DFT results

| crystal | symmetry | case | theory | result |
|---|---|---|---|---|
| Mg-Pd-Ag compound MgPd5Ag2 | I4/mmm, #139 | - | LDA | density of states within about 0.2 eV of the Fermi level 0.774 states/eV per atom |
| Ba3Mg3In2Ga | P-62m | +2% biaxial strain in the (11-20) plane | r2SCAN | density of states within about 0.2 eV of the Fermi level 0.858 states/eV per atom; energy relative to the unstrained cell 3.265 meV/atom; mean in-plane stress, positive in tension 0.842 GPa |
| Ir8AgAu | P2/m | - | r2SCAN | density of states within about 0.2 eV of the Fermi level 0.885 states/eV per atom; shear modulus (Hill average) 134.7 GPa; Young's modulus (Hill average) 351.1 GPa; Poisson's ratio (Hill average) 0.303; longitudinal speed of sound in a polycrystal 4.794 km/s; transverse speed of sound in a polycrystal 2.548 km/s |
| Hf3Fe | P4/mmm | - | LDA+SOC | density of states within about 0.2 eV of the Fermi level 1.234 states/eV per atom; largest spin moment on one atom 0.289 μB; largest orbital moment on one atom, in size 0.009 μB |